Computed values

We ran DFT-r2SCAN on HfMoO5 [C2/c] and found that its mass density is 5.20 g/cc, its formation energy ΔEcp relative to the most competing phases is 92 meV atom⁻¹ and its cohesive energy is 6.47 eV atom⁻¹. We ran r2SCAN+rVV10 on Al2 In1 Sb3 [No. 186] and found that its volume is 30.9 Å³/atom. We ran r2SCAN+U on NiCr2O7 [R-3] and found that its volume is 14.4 Å³/atom. We ran DFT-r2SCAN on Co5 Ga3 Pt4 [No. 12] and found that its volume is 13.1 Å³/atom. We ran DFT-r2SCAN on C1 Si1 [No. 58] and found that its rigidity modulus is 188 GPa and its Young modulus is 439 GPa. When C1 Si1 (phase not stated) is measured, the shear modulus is 168.3 GPa (298 K, sample density 3.128 g/cm3). When C1 Si1 (α, P63mc) is measured, the Young's modulus is 480 GPa (ceramic, hot-pressed). We ran DFT-r2SCAN on CaPd9Hg2 [R-3m] and found that its volume is 17.6 Å³/atom. We ran r2SCAN+rVV10 on La [No. 12] (remark: the magnetic order is undecided) and found that its site magnetic moment (max.) is 0.12 μB, its Js is 0.00 T, its absolute spin polarisation at the Fermi level is 0.00 % and its E(lowest non-FM order) − E(FM) is -1.1 meV per magnetic atom. When a (10-10) slab of Li1 Ni16 Si24 Te8 [No. 164] (slab: large) is calculated with RPBE (remark: relaxed again to a volume 8% larger than its try's), the adsorption energy of atomic hydrogen at the GGA-RPBE level is -0.34 eV. We ran DFT-r2SCAN on FePd [P4/nmm] and found that its compression modulus is 172 GPa. We ran r2SCAN+rVV10 on a (001) slab of F5 H2 K3 Mn2 [No. 71] (against: CdTe) and found that its ionization potential (semilocal DFT) is 2.70 eV and its semilocal electron affinity χ = E_vac − EC is -0.32 eV. We ran DFT-HSE06 on Ba2 O11 Te2 V2 [No. 11] and found that its calculated direct band gap is 4.61 eV and its calculated band gap with SOC is 4.57 eV. When a (01-11) slab of A-Nd2O3 is calculated with DFT-r2SCAN, the specific surface energy is 0.92 J/m^2. We ran DFT-r2SCAN on Al2 O6 Sr1 Th1 [No. 139] and found that its static εr is 26.4. When As1 B1 O6 Si1 [No. 4] is calculated with r2SCAN+rVV10, the mass density is 3.24 g/cc, the formation energy ΔEcp relative to the most competing phases is 25 meV atom⁻¹ and the cohesive energy is 5.67 eV atom⁻¹. When B2 C4 Hf3 Sc2 [No. 166] is calculated with DFT-r2SCAN, the total magnetic moment per atom is 0.00 Bohr magnetons per atom. We ran DFT-r2SCAN on a (14-50) slab of Lu6 Na1 Pt7 [No. 148] and found that its specific surface energy is 1.21 J/m^2. We ran DFT-r2SCAN on NaSr4SiS4 [Pban] and found that its total magnetic moment per atom is 0.00 Bohr magnetons per atom. We ran DFT-r2SCAN on Gd4 Hf3 O12 [No. 146] and found that its rigidity modulus is 75 GPa and its Young modulus is 199 GPa. When a (010) slab of Al1 La1 Si1 Zn2 [No. 44] is calculated with r2SCAN+rVV10, the E_vac − EF is 3.76 eV. We ran DFT-r2SCAN on a (111) slab of Hf1 O8 Sr6 [No. 225] (remark: on (111), C next to Sr, H to O) and found that its dissociative adsorption barrier of gas-phase CH4 (r2SCAN) is 0.16 eV and its CH4 dissociated-state energy with the fragments next to each other (r2SCAN meta-GGA) is -0.38 eV. We ran DFT-r2SCAN on As1 C4 Hf1 Ta2 V2 [No. 194] and found that its formation energy from the elements is -0.78 eV atom⁻¹. We ran RPBE on a (001) slab of Mo1 O6 Te1 Zn1 [No. 18] and found that its adsorption energy of atomic hydrogen at the GGA-RPBE level is 0.60 eV. When Be2 C2 Si1 [No. 115] is calculated with DFT-HSE06, the calculated direct band gap is 1.79 eV. When LiRuO3 [C2/m] is calculated with DFT-r2SCAN, the calculated bandgap energy is 1.17 eV. When the (010) surface of KAlTe2 [Fdd2] (against: water) is calculated with r2SCAN+rVV10, the ionization potential (semilocal DFT) is 5.14 eV and the semilocal electron affinity χ = E_vac − EC is 2.38 eV. When a (010) slab of Cs2 Se3 Sn1 [No. 12] is calculated with DFT-r2SCAN, the specific surface energy is 0.13 J/m^2. We ran DFT-HSE06 on 3R-YCuO2 and found that its total magnetic moment per atom is 0.00 Bohr magnetons per atom. We ran the study of adsorption in BEEF-vdW (on RPBE's structures) on a (110) slab of Ge2 Tc4 Zr1 [No. 136] and found that its Bayesian error estimate σ for the adsorption energy of nitrogen (BEEF-vdW) is 0.34 eV. When Hg2 Ir1 Na3 Sn3 [No. 189] is calculated with DFT-r2SCAN, the total magnetic moment per atom is 0.00 Bohr magnetons per atom. We ran r2SCAN+rVV10 on V_Ag⁰ in Ag1 In1 Li1 S4 Tl1 [No. 82] (Ag-rich growth conditions) and found that its formation energy is 1.47 eV. When La1 O1 P1 Zn1 [No. 129] is calculated with DFT-HSE06, the calculated bandgap energy is 1.41 eV. In the lab, it shows a band gap of 1.5 eV (approximate). When As1 Cu1 La1 O1 [No. 129] is calculated with DFT-r2SCAN, the total magnetic moment per atom is 0.00 Bohr magnetons per atom.